DFT results

DD-r2SCAN gives manganese in an interstitial position next to a gold substitutional in Si-I (lowest-energy structure taken separately for each charge) a lowest principal value of the elastic dipole (positive if it expands the crystal) (charge -1, Fermi level at the valence band top) of 6.7 eV, a middle principal value of the elastic dipole (positive if it expands the crystal) (charge -1, Fermi level at the valence band top) of 6.7 eV and a highest principal value of the elastic dipole (positive if it expands the crystal) (charge -1, Fermi level at the valence band top) of 8.2 eV. DFT (r2SCAN) predicts that a vacancy on the phosphorus sublattice next to gallium-site magnesium in 3C-GaP (lowest-energy structure taken separately for each charge) (remark: not checked against measurements) has a lowest principal value of the elastic dipole (positive if it expands the crystal) (charge -1, Fermi level at the valence band top) of -10.2 eV, a middle principal value of the elastic dipole (positive if it expands the crystal) (charge -1, Fermi level at the valence band top) of -9.3 eV and a highest principal value of the elastic dipole (positive if it expands the crystal) (charge -1, Fermi level at the valence band top) of -0.3 eV. DD-r2SCAN gives hafnium-site yttrium next to hafnium-site aluminum in ferroelectric orthorhombic HfO2 (lowest-energy structure taken separately for each charge) (remark: not checked against measurements) a lowest principal value of the elastic dipole (positive if it expands the crystal) (charge 0) of 4.5 eV, a middle principal value of the elastic dipole (positive if it expands the crystal) (charge 0) of 11.5 eV and a highest principal value of the elastic dipole (positive if it expands the crystal) (charge 0) of 13.2 eV. DFT (r2SCAN) predicts that Na on Ca's site next to a vacancy of F in CaF2 (space group Fm-3m) (in its lowest form at each charge) (remark: the supercell may bias an open shell's anisotropy; not checked against measurements) has a lowest principal value of the elastic dipole (positive if it expands the crystal) (charge +1, Fermi level at the valence band top) of -2.9 eV, a middle principal value of the elastic dipole (positive if it expands the crystal) (charge +1, Fermi level at the valence band top) of 1.8 eV and a highest principal value of the elastic dipole (positive if it expands the crystal) (charge +1, Fermi level at the valence band top) of 2.3 eV.